DFT results

1. defect chalcopyrite zinc indium telluride, for T = 600 K: r2SCAN+rVV10 frequency at which the normalised accumulated lattice thermal conductivity reaches 50% 28 cm-1, frequency at which the normalised accumulated lattice thermal conductivity reaches 90% 55 cm-1